[HSE06 ΔSCF on r²SCAN geometries] periclase (MgO), Sn on the Mg site (SnMg), charge +2, atom: Mg with 6 O at 2.04 to 2.16 Å, 3.1 Å from the defect (remark: such values missed their lab check, which had only other elements; the frozen core may make Mg's shifts 10 to 20% too large): core-level Mg 2p binding-energy shift (relative to the perfect crystal) = 0.88 eV
[r²SCAN ΔSCF] InGaZnO4 (indium gallium zinc oxide) in P2/m, Mg–O complex (Mg_Zn–O_i), Ga and Zn ordered in rows, charge +2, atom: Mg with 6 O at 1.92 to 2.39 Å, part of the defect (remark: such values missed their lab check, which had only other elements; the frozen core may make Mg's shifts 10 to 20% too large): core-level Mg 2p binding-energy shift (relative to Mg on Zn's site at charge 0) = 1.04 eV, initial-state part of the Mg 2p shift (relative to Mg on Zn's site at charge 0) = 1.07 eV, final-state (screening) part of the Mg 2p shift (relative to Mg on Zn's site at charge 0) = -0.03 eV
[r²SCAN ΔSCF] alpha-quartz SiO2 in P3221, C–Mg complex (CSi–MgSi), charge -2, atom: Mg with 4 O at 1.89 to 1.93 Å, part of the defect (remark: such values missed their lab check, which had only other elements; the frozen core may make Mg's shifts 10 to 20% too large): core-level Mg 2p binding-energy shift (relative to Mg on Si's site at charge -2) = 0.51 eV, initial-state part of the Mg 2p shift (relative to Mg on Si's site at charge -2) = 0.47 eV, final-state (screening) part of the Mg 2p shift (relative to Mg on Si's site at charge -2) = 0.04 eV